First-principles data

Compound  Symmetry  Case  Method  Remark  Transverse orbital magnetoresistance Δρ/ρ at Bλ = 100 T nm (averaged over three axes) [%]  Transverse orbital magnetoresistance Δρ/ρ at Bλ = 1000 T nm (averaged over three axes) [%]  Longitudinal orbital magnetoresistance Δρ/ρ at Bℓ = 100 T nm, averaged over three axes [%]  Longitudinal orbital magnetoresistance Δρ/ρ at Bℓ = 1000 T nm, averaged over three axes [%]
LaPd3S4  Pm-3n  r2SCAN structure  PBEsol + Boltzmann transport with a constant mean free path  not checked against measurements  2.9  66  1.6  19
Ba2PdP3  P21/c  r2SCAN structure, axes a < b < c  r2SCAN with spin–orbit coupling + Boltzmann transport with a constant mean free path  not checked against measurements; without dispersion, so weakly bound layers or chains may lie too far apart  4.1  91  2.3  38
LiRhGa2  Fm-3m  r2SCAN structure  r2SCAN with spin–orbit coupling + Boltzmann transport with a constant mean free path  not checked against measurements  0.37  14  0.23  10
LaZn5  P6/mmm  r2SCAN structure  HSE06 + Boltzmann transport with a constant mean free path  not checked against measurements  1.8  40  0.75  15